Computed values

## Nb3TiO8(010) (Cmmm, no. 65), 3.5 Å thin film
DFT-r2SCAN results
work function Φ: 5.31 eV

## Ti2SiGe(100) (C2/m, no. 12), 8.7 Å thin film
SCAN results
work function Φ: 3.75 eV

## IrO2(100) (P4_2/mnm, no. 136), 11.4 Å thin film
DFT (LDA) results
work function Φ: 6.50 eV

## Cu3Sn(0001) (P6_3/mmc, no. 194), 4.3 Å thin film
vdW-DF-cx results
work function Φ: 4.46 eV